DFT results

crystal & symmetry & functional & shear modulus [GPa] & elastic modulus (E) [GPa] \\
\hline
CdMg$_{2}$Y$_{3}$ & P$\bar{3}$m1 & r2SCAN & 28 & 70 \\
Rh$_{3}$BSb & P$\bar{1}$ & r2SCAN & 72 & 193 \\
IrFeZr & Imma & r2SCAN & 91 & 236 \\
RuPt$_{15}$Se$_{16}$ & Fmmm & r2SCAN & 24 & 67 \\
La2MgIrO6 & P21/c & r2SCAN & 66 & 174 \\
Ir$_{2}$BiO$_{6}$ & P$\bar{3}$1m & r2SCAN & 59 & 156 \\
HfCd$_{8}$Hg$_{3}$Se$_{12}$ & P1 & r2SCAN+rVV10 & 11 & 29 \\
IrMg$_{2}$CuO$_{6}$ & P1 & r2SCAN & 69 & 180 \\
Nd5CuTe4 & I4/m & r2SCAN+rVV10 & 32 & 83 \\
In$_{3}$Co & P4$_{2}$/mnm & r2SCAN & 48 & 121 \\
NiAs-type VP & P63/mmc & r2SCAN & 110 & 255 \\
BiAlTeO6 & P312 & r2SCAN+rVV10 & 78 & 201 \\